We ran transition-state theory on rev-vdW-DF2//r2SCAN+rVV10 on the reaction Ru(tmm)(CO)3 → Ru(tmm)(CO)2* + CO* (Ru(tmm)(CO)3 = tricarbonyl(trimethylenemethane)ruthenium) at a full inhibitor layer of imidazole (bound by imidazole → C3H3N2* + ½ H2; 3.9 per nm²) on bare TiN(100) (1.78 nm² cell, gas at 10 Pa) (remark: not checked against measurements; from a constrained structure, not a true saddle; other bonds change too; the inhibitors move aside, over an unknown barrier; the product can fall back, so it assumes a further step that takes 1 s; with estimated vibrations) and found that its log10(net TOF / s⁻¹) at 150 °C, without competing reactions is -28.0, its log10(net TOF / s⁻¹) at 250 °C, without competing reactions is -25.2 and its log10(net TOF / s⁻¹) at 350 °C, without competing reactions is -23.3.

When the reaction O-H* + Hf(NMe2)4 → O-Hf(NMe2)3* + HNMe2 (Hf(NMe2)4 = tetrakis(dimethylamido)hafnium) at a full inhibitor layer of 1-octanethiol (bound by OctSH + OH* → C8H17S* + H2O; 4.2 per nm²), less one molecule per cell, on amorphous HfO₂ with 6.7 OH/nm² (at a gas pressure of 10 Pa, in a 1.19 nm² simulation cell) is calculated with transition-state theory on optB88-vdW//r2SCAN+rVV10 (remark: not checked against measurements; an unconfirmed saddle; one patch of a glass that a learned potential made; with estimated vibrations), the lg(k/s⁻¹) for the reaction starting from the adsorbed state, 250 °C is -6.0.

When the reaction Ru(tmm)(CO)3 → Ru(CO)3* + tmm* (Ru(tmm)(CO)3 = tricarbonyl(trimethylenemethane)ruthenium) on W(110), with half a layer of O in threefold hollows (2×1) (1.13 nm² cell, gas at 10 Pa) is calculated with transition-state theory on optB88-vdW//r2SCAN+rVV10 (remark: r2SCAN+rVV10 missed its lab check on sticking probabilities; a bond of the adsorbed molecule is much longer than in the gas; a lower, reacted state exists; a structure isn't fully relaxed; the saddle covers only part of the step; the saddle may be that of another motion; with estimated vibrations), the log10(net TOF / s⁻¹) at 150 °C, without competing reactions is -4.2, the log10(net TOF / s⁻¹) at 250 °C, without competing reactions is -3.9, the log10(net TOF / s⁻¹) at 350 °C, without competing reactions is -3.7 and the log10(net TOF / s⁻¹) at 450 °C, without competing reactions is -3.5.

When the reaction C3H7O* + H2O → iPrOH + OH* at a full inhibitor layer of isopropanol (bound by iPrOH → C3H7O* + ½ H2; 3.8 per nm²) on Ru(0001) (clean surface) (at a gas pressure of 10 Pa, in a 1.57 nm² simulation cell) is calculated with transition-state theory on optB88-vdW//r2SCAN+rVV10 (remark: r2SCAN+rVV10 missed its lab check on layers' densities and losses; a lower path may exist; a structure isn't fully relaxed; includes a rearrangement of the surface; the loss may only thin the layer), the log10(net TOF / s⁻¹) at 150 °C, without competing reactions is -1.3, the log10(net TOF / s⁻¹) at 250 °C, without competing reactions is -0.5, the log10(net TOF / s⁻¹) at 350 °C, without competing reactions is -0.2 and the log10(net TOF / s⁻¹) at 450 °C, without competing reactions is 0.0.

We ran transition-state theory on HSE06-D3(BJ)//r2SCAN+rVV10 on the reaction O-H* + Hf(NMe2)4 → O-Hf(NMe2)3* + HNMe2 (Hf(NMe2)4 = tetrakis(dimethylamido)hafnium) at a full inhibitor layer of aniline (bound by aniline → C6H6N* + H*; 1.4 per nm²) on dried amorphous SiO₂ surface exposing strained Si sites (free OH density 1.4 nm⁻²) (at a gas pressure of 10 Pa, in a 1.45 nm² simulation cell) (remark: not checked against measurements; from a constrained structure, not a true saddle; one patch of a glass that a learned potential made; the slab has a lower form; with estimated vibrations) and found that its Arrhenius activation energy of the reaction from the adsorbed state at 250 °C is 0.67 eV, its lg(k/s⁻¹) for the reaction starting from the adsorbed state, 250 °C is 6.6, its log10 of the reverse rate constant in s⁻¹ at 250 °C is 7.7 and its log10 of the reactive sticking probability at 250 °C is 0.0.

When the reaction N-H* + HfCl4 → N-HfCl3* + HCl on β-Si₃N₄(0001) surface with 6.0 Cl atoms and 6.0 NH groups per nm² (at a gas pressure of 10 Pa, in a 1.50 nm² simulation cell) is calculated with transition-state theory on ωB97M-V//r2SCAN+rVV10 (remark: r2SCAN+rVV10 missed its lab check on sticking probabilities; a lower path may exist; with estimated vibrations), the log10(net TOF / s⁻¹) at 150 °C, without competing reactions is -38.9, the log10(net TOF / s⁻¹) at 250 °C, without competing reactions is -31.5, the log10(net TOF / s⁻¹) at 350 °C, without competing reactions is -26.5 and the log10(net TOF / s⁻¹) at 450 °C, without competing reactions is -22.9.

When the reaction RuO4 → RuO3* + O* at a full inhibitor layer of isopropanol (bound by iPrOH → C3H7O* + ½ H2; 3.4 per nm²), less one molecule per cell, on Cu(111) (clean surface) (at a gas pressure of 10 Pa, in a 1.48 nm² simulation cell) is calculated with transition-state theory on rev-vdW-DF2//r2SCAN+rVV10 (remark: not checked against measurements; its electronic state is in doubt; the product can fall back, so it assumes a further step that takes 1 s; with estimated vibrations), the log10(net TOF / s⁻¹) at 150 °C, without competing reactions is -3.6, the log10(net TOF / s⁻¹) at 250 °C, without competing reactions is -2.8 and the log10(net TOF / s⁻¹) at 350 °C, without competing reactions is -2.2.